Simulation summary

compound & system & method & remark & stable charge state (E_F at VBM of orthorhombic Hf0.5Zr0.5O2) [e] & stable charge q for E_F at the CBM of orthorhombic Hf0.5Zr0.5O2 [e] \\
\hline
missing oxygen atom near the interface of o-Hf0.5Zr0.5O2(100) on a-Al2O3 & 2.8 Å into orthorhombic Hf0.5Zr0.5O2 from interface 2, site bonded to 2 Hf + 2 Zr & DFT-r2SCAN & one site in one model; shallow levels aren't counted & 2 & -1 \\
O vacancy decorated with 2 H atoms in the interfacial region of orthorhombic Hf0.5Zr0.5O2(100) on amorphous SiO2 & 0.6 Å deep in a-SiO2, measured from interface 1 & DFT-r2SCAN & one site in one model; shallow levels aren't counted; the passivant doesn't stay bonded at the defect; includes a wider rearrangement of the stack & 4 & 0.00 \\